Simulation summary

MnGe7V8O32 in Fmm2 by r²SCAN+U -> ΔE_f -2.19 eV/atom
cubic LiMg2Pd in Fm-3m, #225 by r²SCAN -> ΔE_f -0.45 eV/atom
rhombohedral Sr4SnO6 in R-3c, #167 by r²SCAN+rVV10 -> ΔE_f -2.81 eV/atom
cubic CrBe31C16 in I-43m, #217 by r²SCAN -> ΔE_f -0.20 eV/atom
monoclinic TaSe3 in P21/m, #11 by rev-vdW-DF2 -> ΔE_f -0.64 eV/atom
trigonal Li3Zr4O2 in P-3m1, #164 by r²SCAN -> ΔE_f -1.23 eV/atom
NiCu2Zn2 in I4/mmm by r²SCAN -> ΔE_f -0.14 eV/atom
GeAsS3F in C2/m by HSE06+D3 -> ΔE_f -0.68 eV/atom